* pristine Mo(110) after an uptake of 4.8 H atoms nm⁻², recoil ejection of MoH from the surface, MoH kicked as a unit along the outward surface normal, shared ligands included, bound by 10 Mo-Mo, 1 Mo-H and 2 H-Mo bonds, Mo 1.10 Å below the topmost atom, 0.84 nm² supercell, T = 0 K: r2SCAN+rVV10 on r2SCAN geometries (remark: the same calculation in r2SCAN missed its lab check on differences between elements' cohesive energies) neutral MoH removal energy at frozen geometry 9.03 eV
* bromine-modified reconstructed m-HfO2(001), with O replaced by 2 Br (2.8 per 100 Å²), recoil ejection of HfBr from the surface, HfBr pushed outward along the surface normal as a whole, 3 Hf-O and 1 Hf-Br bonds to the substrate, Hf 2.47 Å under the highest atom, 1.06 nm² surface cell, 0 K: HSE06 on r2SCAN geometries (remark: not checked against measurements) neutral HfBr removal energy at frozen geometry 17.74 eV
* F/H-terminated AlN(10-10) surface, with one F atop every topmost Al and one H atop every topmost N, recoil ejection of F from the surface, T = 0 K, cell area A = 0.93 nm², outward recoil ⊥ surface, outermost F bound to 1 surface Al: r2SCAN+rVV10 on r2SCAN geometries (remark: not checked against measurements) neutral F removal energy at frozen geometry 7.21 eV
* H-terminated Si(110) (one H per surface Si) after addition of 0.8 HF per nm², recoil ejection of F from the surface, T = 0 K, cell area A = 1.25 nm², outward recoil ⊥ surface, outermost F bound to 1 surface Si: HSE06 on r2SCAN geometries (remark: the same calculation in r2SCAN missed its lab check on differences between elements' cohesive energies) neutral F removal energy at frozen geometry 5.96 eV
* bare TiN(100) + 11.2 O/nm², recoil ejection of Ti from the surface, outward normal recoil of Ti (1 Ti-N, 4 Ti-O surface bonds, depth 0.42 Å below the top atom), cell area 0.71 nm², 0 K: r2SCAN+rVV10 on r2SCAN geometries (remark: not checked against measurements; the free atom's calculated spin isn't the real one's) neutral Ti removal energy at frozen geometry 18.81 eV
* monolayer of MoS2, then modified (S replaced by 2 O: 2.9 per nm²), recoil ejection of MoO from the surface, kick along the outward normal to the group MoO as a whole, which has 1 Mo-S and 3 Mo-O bonds to the surface and whose Mo lies 1.53 Å below the highest atom, 1.40 nm² cell at 0 K: RPBE on r2SCAN geometries (remark: not checked against measurements) neutral MoO removal energy at frozen geometry 8.43 eV
* bare bixbyite In2O3(111), recoil ejection of O from the surface, PKA: outermost O, 3 O-In bonds to the surface, polar angle 25° from the outward normal, random unblocked azimuth, 1.78 nm² cell, 0 K: HSE06 on r2SCAN geometries (remark: not checked against measurements; not converged with the k-mesh) neutral O removal energy at frozen geometry 5.80 eV
* bare rutile-type TiO2(110), recoil ejection of O from the surface, PKA: outermost O, 2 O-Ti bonds to the surface, polar angle 50° from the outward normal, random unblocked azimuth, 1.15 nm² cell, 0 K: RPBE on r2SCAN geometries (remark: not checked against measurements) neutral O removal energy at frozen geometry 7.58 eV
* rearranged form of fluorinated wurtzite ZnO(10-10), with F, recoil ejection of F from the surface, F recoil perpendicular to and away from the surface, outermost site, 2 F–Zn surface bonds, cell area 1.34 nm², 0 K: PBEsol on r2SCAN geometries (remark: not checked against measurements) neutral F removal energy at frozen geometry 5.54 eV
* initially bare cubic TaN(100), then modified (added Cl: 2.6 per nm²), recoil ejection of Cl from the surface, T = 0 K, cell area A = 0.77 nm², outward recoil ⊥ surface, outermost Cl bound to 1 surface Ta: r2SCAN+rVV10 on r2SCAN geometries (remark: not checked against measurements) neutral Cl removal energy at frozen geometry 4.74 eV
* free monolayer of h-BN, recoil ejection of N from the surface, kick along the outward normal to the N atom, which has 3 N-B bonds to the surface and is outermost, 4.06 nm² cell at 0 K: r2SCAN+rVV10 on r2SCAN geometries (remark: not checked against measurements) neutral N removal energy at frozen geometry 13.24 eV
* pristine Cu(111) after an uptake of 4.6 F atoms nm⁻², recoil ejection of Cu from the surface, kick along the outward normal to Cu, 9 Cu-Cu and 1 Cu-F bonds to the surface, 1.45 Å below the highest atom, 0.66 nm² cell at 0 K: r2SCAN+rVV10 on r2SCAN geometries (remark: the same calculation in r2SCAN missed its lab check on differences between elements' cohesive energies) neutral Cu removal energy at frozen geometry 4.85 eV